Within HSE06+D3(BJ), the sulfur-vacancy–hydrogen complex near the interface of amorphous-HfO2-capped monolayer MoS2 (distance to interface 1 = 1.5 Å, in 1L-MoS2) (remark: one site in one model; shallow levels aren't counted; the passivant doesn't stay bonded at the defect; its depth differs with its charge; a broken-symmetry spin state) is found to have a most stable charge state for E_F at the valence band maximum of monolayer MoS2 of 1 e and an equilibrium charge state (E_F at the 1L-MoS2 CBM) of -1 e.